Computed values

r2SCAN+D3(BJ) run on thortveitite-type Sc2Ge2O7 (C2/m, monoclinic), phosphorus incorporated on the germanium sublattice, 1 in 6 finished: total spin moment ms of the cell = 1 μB, max. atomic spin moment ms = 0.189 μB
PET-MAD-S 1.6 (machine-learned potential) run on FrGaS2 (C2/c), (001) surface, 10.9 Å film finished: γ_surf = 0.42 J/m²
PBEsol run on Ta2MoSi2 (P4/mbm, tetragonal), (100) face, 6.5 Å film finished: conduction band minimum below the vacuum level = 4.47 eV
HSE06 run on MoO3-II (P21/m), Co substituting for Mo, 1 in 8 (remark: doubtful: it includes the strain energy of another functional's geometry) finished: substitution energy E_sub = 7.81 eV
MACE-MPA-0 (machine-learned potential) run on Ti5O2 (C2/c, monoclinic) finished: arithmetic mean of the Voigt and Reuss shear moduli = 62.79 GPa, isotropic Young's modulus in the Voigt–Reuss–Hill (VRH) scheme = 163.7 GPa, νH = 0.303, polycrystalline longitudinal elastic wave velocity vl = 6.699 km s⁻¹, aggregate shear-wave velocity VS = 3.560 km s⁻¹, θD from elastic constants = 503.8 K
HSEsol run on Tl2HSBr (P21/m, monoclinic), (100) face, 12.0 Å film finished: ionization potential = 5.47 eV
r2SCAN run on Cu3SbSe4 (Pmn21, orthorhombic), neutral vacancy on the selenium sublattice (site 2 of 3), 32-atom cell finished: average outward movement of the atoms coordinating the defect site = 0.341 Å, largest host-atom relaxation distance = 0.571 Å
vdW-DF2 run on Mn3SnGe2 (P6/mmm), Pb substituting for Sn, 1 in 6 finished: DOS within ~0.4 eV of EF = 0.655 states/eV per atom, electron spin polarization in an energy window around EF = -8.38 %, total spin moment ms of the cell = 34.1 μB, max. atomic spin moment ms = 2.026 μB
PBEsol run on Ti3VCN3 (R3m, rhombohedral), (11-20) face, 5.9 Å film finished: E_vac − EF = 3.65 eV
PBEsol run on MgZr2 (C2/m, monoclinic), (10-11) face, 13.7 Å film finished: calculated band gap = 0.00 eV
N12-SX run on LaNiN (P42/mmc, tetragonal) finished: DOS within ~0.4 eV of EF = 0.185 states/eV per atom
HSE06 run on SrAl2H2 (P-3m1) finished: DOS within ~0.2 eV of EF = 0.029 states/eV per atom
PBEsol run on Pd4Au3Sn2 (C2/m, monoclinic), (010) face, 8.3 Å film finished: calculated band gap = 0.00 eV
r2SCAN run on Hf6PdGa2 (P-62m, hexagonal), (10-10) face, 20.2 Å film finished: γ_surf = 2.09 J/m²
r2SCAN+SOC run on LaAgZn2 (Fm-3m), (110) surface, 7.2 Å film finished: DOS within ~0.2 eV of EF = 0.823 states/eV per atom
HSE06 run on AuCu4Sn3 (Pmm2, orthorhombic), zinc incorporated on the gold sublattice, 1 in 4 finished: DOS within ~0.4 eV of EF = 0.309 states/eV per atom
HSE06 run on Cs2AgNbSe4 (Fddd, orthorhombic), tungsten incorporated on the niobium sublattice, 1 in 4 finished: calculated widest DOS gap near the Fermi level EF = 1.365 eV, calculated HOMO-LUMO gap = 1.034 eV, total spin moment ms of the cell = 1 μB, max. atomic spin moment ms = 0.717 μB
PBEsol run on VNi3Se4 (P-43m, cubic), chromium incorporated on the vanadium sublattice, 1 in 4 finished: DOS within ~0.4 eV of EF = 0.837 states/eV per atom, electron spin polarization in an energy window around EF = -4.04 %, total spin moment ms of the cell = 3.357 μB, max. atomic spin moment ms = 0.326 μB
HSE06 run on Au2Zn3Sn2 (P63/mmc), neutral O interstitial, 42-atom cell, from the pure elements (remark: doubtful: it includes the strain energy of another functional's geometry) finished: E_form = -1.15 eV
r2SCAN+SOC run on Sc2AgSi2 (P4/mbm, tetragonal), neutral xenon at an interstitial site, 30-atom cell, from the pure elements (remark: doubtful: it includes the strain energy of another functional's geometry) finished: E_form = 6.54 eV
r2SCAN run on ScNi2Au (P4/mmm, tetragonal), neutral gold-on-nickel antisite, 32-atom cell, from the pure elements finished: E_form = 0.55 eV
PBEsol run on MgGaSnN3 (Cc, monoclinic), neutral gallium-on-magnesium antisite, 36-atom cell, from the pure elements finished: E_form = 1.59 eV
r2SCAN+rVV10 run on MnAu4Ag (P4/mmm), (101) surface, 9.4 Å film (remark: not the ground state; doubtful: it includes the strain energy of another functional's geometry) finished: γ_surf = 1.57 J/m²
PBEsol run on LaAg4Zn (F-43m), Sm substituting for La, 1 in 4 finished: substitution energy E_sub = 0.15 eV
OFR2 run on Sn2Sb3O10 (C2/m) (remark: doubtful: the average over energy may be far from the value at the Fermi level itself, and can even change the other way) finished: DOS within ~0.4 eV of EF = 0.192 states/eV per atom
r2SCAN+D4+SOC run on AuAg15In4 (P4/mmm, tetragonal) finished: DOS within ~0.4 eV of EF = 0.291 states/eV per atom
LAK run on PtSe (P42/m, tetragonal) finished: calculated widest DOS gap near the Fermi level EF = 0.396 eV, calculated HOMO-LUMO gap = 0.396 eV
MACE-MPA-0 (machine-learned potential) run on Al2Ti2GeO9 (C2/m, monoclinic) finished: formation energy per atom = -2.68 eV per atom
r2SCAN run on YbPdZn (Pnma), (001) surface, 3.9 Å film finished: average nearest-neighbor distance ⟨dNN⟩ = 2.577 Å, film thickness (nucleus to nucleus) = 2.841 Å, closest atom–atom distance = 2.492 Å
vdW-DF2 run on Ba2AgCu3As4 (P-4m2, tetragonal), neutral vacancy on the arsenic sublattice (site 1 of 3), 30-atom cell finished: DOS within ~0.4 eV of EF = 0.369 states/eV per atom
r2SCAN run on Rh2O3(II)-type Fe2O3, cobalt incorporated on the iron sublattice, 1 in 16 finished: substitution energy E_sub = 0.61 eV
PBEsol run on Fe5Pt2Pd2Ni (P4mm), (110) surface, 3.7 Å film finished: magnetization M = 1.79 Bohr magnetons per atom